sinoite (disilicon dinitride oxide), Cr_Si, q = -1, S = 3/2, approximately C1 symmetry
functional: HSE06
sum of Cr atomic spin populations: 2.76 electrons
sum of N atomic spin populations: 0.10 electrons
sum of O atomic spin populations: 0.07 electrons
sum of Si atomic spin populations: 0.06 electrons